DFT results

Task: estimate the r2SCAN result for an ultrathin sheet of germanium phosphide.
Answer: electron affinity 4.4 eV

Q: What does optB88-vdW give for Nb3In (No. 123)?
A: The electronic density of states near the Fermi level (within about 0.4 eV) is 0.689 states/eV per atom.

Task: estimate the r2SCAN+D3(BJ) result for the S_As defect (site 2 of 2) in In5P2As3 (No. 22) (1/9 substitution) (remark: doubtful: it includes the strain energy of another functional's geometry).
Answer: energy of substitution 0.1 eV

Q: What does MACE-MPA-0 (machine-learned potential) give for the neutral V_Se defect (next to 1 Ag and 1 Se) in CsAgSe4 (No. 19) (24-atom cell, chemical potentials of the pure elements)?
A: The formation enthalpy is 0.4 eV.

Q: What does HISS give for the (110) surface of Zr2CoNiSb2 (I-42d) (4.3 Å film)?
A: The electronic density of states near the Fermi level (within about 0.2 eV) is 1.129 states/eV per atom.

Task: estimate the MS-PBEl result for Sc3As2S(010) (No. 71) (8.0-Å-thick slab) (remark: doubtful: it includes the strain energy of another functional's geometry).
Answer: specific surface energy 0.6 J m⁻²

Q: What does PBEsol give for Ti4CuNiAl6 (P-3m1)?
A: The νH is 0.207, the aggregate compressional wave velocity VP is 7.575 km/s, the speed of sound (shear waves, polycrystal) is 4.603 km/s and the Debye temperature from elastic wave velocities is 617.9 K.

Task: estimate the rev-vdW-DF2 result for the neutral V_Zn defect (site 1 of 6) in zinc oxide (No. 156) (36-site supercell, μ_O at the O-rich limit) (remark: doubtful: it includes the strain energy of another functional's geometry).
Answer: formation enthalpy 2.4 eV

Q: What does r2SCAN give for a (101)-cut slab of Mg4GaSn (~11 Å thick ({111} of the parent cubic lattice))?
A: The WF is 3.7 eV.

Q: What does PBEsol give for SnGe(10-11) (No. 194) (d_slab = 10.9 Å, hydrogen termination)?
A: The electron affinity is 3.9 eV.

Q: What does optB88-vdW give for the neutral V_Pt defect (site 2 of 2) in Ti2Pt2SSe7 (No. 156) (36-atom cell, chemical potentials of the pure elements) (remark: doubtful: it includes the strain energy of another functional's geometry)?
A: The formation enthalpy is 3.0 eV.

Task: estimate the PBEsol result for the neutral V_S defect (site 2 of 2) in Cd4SSe3 (No. 156) (48-atom cell, chemical potentials of the pure elements).
Answer: formation enthalpy 2.8 eV

Task: estimate the MACE-MPA-0 (machine-learned potential) result for V3PdCu (No. 107).
Answer: K0 172 GPa

Q: What does r2SCAN give for the neutral Sr_i defect in SrRu2IrGa4 (No. 166) (32-atom cell, chemical potentials of the pure elements)?
A: The formation enthalpy is 3.7 eV.

Q: What does PET-OMAD-S (machine-learned potential) give for a neutral H interstitial in Sc2PdGa3 (P63/mmc) (36-atom cell, from the pure elements)?
A: The formation enthalpy is 0.2 eV.

Q: What does r2SCAN give for Nb5Ge(010) (No. 65) (20.3-Å-thick slab)?
A: The electronic density of states near the Fermi level (within about 0.2 eV) is 0.933 states/eV per atom.

Q: What does r2SCAN give for the Ca_Ag defect (site 4 of 4) in Ag4HgGe2S7 (No. 9) (1/8 substitution)?
A: The energy of substitution is -2.8 eV.

Q: What does r2SCAN+D3(BJ) give for the S_Se defect (site 3 of 8) in Zr2SnPtSe8 (No. 156) (1/32 substitution)?
A: The energy of substitution is -0.4 eV.

Task: estimate the HSE06 result for the (001) surface of NbMo2 (I4/mmm) (9.5 Å film) (remark: doubtful: it includes the strain energy of another functional's geometry).
Answer: specific surface energy 4.2 J m⁻²

Q: What does r2SCAN give for Ti2PtAl3(100) (No. 65) (9.5-Å-thick slab)?
A: The WF is 4.1 eV.

Q: What does BEEF-vdW give for the neutral Al_Co defect (site 1 of 2) in Ru2Co3NiAl6 (No. 47) (supercell of 24 atoms)?
A: The electronic density of states near the Fermi level (within about 0.4 eV) is 0.405 states/eV per atom, the spin polarization around the Fermi energy is -0.07 %, the net magnetic moment of the simulation cell (spin only) is 1.132 μB and the largest atomic spin magnetic moment is 0.415 μB.

Q: What does HSE06 give for V3Ru4Ni(100) (No. 139) (8.4-Å-thick slab) (remark: doubtful: it includes the strain energy of another functional's geometry)?
A: The specific surface energy is 2.9 J m⁻².

Q: What does PBEsol give for Ag substituting for Pb (site 2 of 2) in Pb3CdTe4 (Cmmm) (1 in 12)?
A: The lattice parameter a is 8.962 Å, the lattice constant b is 12.65 Å, the unit-cell edge length c is 4.458 Å, the average of the 6 shortest interatomic distances from the doping site is 3.123 Å and the volumetric strain based on volume per atom is -0.452 %.

Q: What does r2SCAN+SOC give for a neutral Sn vacancy (next to 2 Si and 2 Sn) in Si4GeSn3 (Cmm2) (32-atom cell, from the pure elements)?
A: The formation enthalpy is 2.1 eV.